PBEsol on HSE06 geometries run on wurtzite AlN (P63mc), S on N's site, charge 0, spin 1/2, about Cs symmetry, nucleus: Al with 3 N at 1.88 to 1.89 Å and 1 S at 2.31 Å, with the most spin (remark: the isotropic part lacks core polarization) finished: a_iso(²⁷Al) = 196 MHz, axial part b of the aluminum-27 hyperfine interaction (A∥ = A_iso + 2b) = 22.4 MHz
r2SCAN on HSE06 geometries run on θ-aluminum oxide, vacancy–H defect pair (V_O–H_i), charge 0, spin 1/2, on the O site with 3 Al at a mean 1.79 Å, about Cs symmetry, nucleus: Al with 1 H at 1.72 Å and 5 O at 1.85 to 2.01 Å, 3.37 Å from the atom with the most spin (remark: this charge is never the stable one; the isotropic part lacks core polarization) finished: a_iso(²⁷Al) = 241 MHz, axial part b of the aluminum-27 hyperfine interaction (A∥ = A_iso + 2b) = 13.9 MHz